Calculated properties

* initially bare amorphous HfO2, then modified (O replaced by 2 F: 7.5 per nm²), recoil ejection of HfF from the surface, kick along the outward normal to the group HfF as a whole, which has 1 Hf-O and 5 Hf-F bonds to the surface and whose Hf lies 2.21 Å below the highest atom, 1.19 nm² cell at 0 K, one trajectory after a recoil of 15.19 eV, the departing fragment being the kicked atoms with any ligands that hung on them, less any that have broken away: r2SCAN molecular dynamics (remark: may be off, as the trajectory didn't conserve energy well; a learned potential made the glass) maximum force holding the departing fragment back 6.61 eV/Å, rise of the departing fragment at the greatest force 1.34 angstrom
* pristine W(110) after an uptake of 14.2 H atoms nm⁻², recoil ejection of WH from the surface, outward-normal kick to the whole WH group incl. shared ligands, 10 W-W, 2 W-H and 2 H-W bonds to the surface, W 1.10 Å below the highest atom, 0.85 nm² cell, 0 K, single trajectory at 11.74 eV recoil, departing fragment = kicked atoms plus ligands still attached, minus any that broke away: r2SCAN molecular dynamics maximum force holding the departing fragment back 4.26 eV/Å, rise of the departing fragment at the greatest force 1.95 angstrom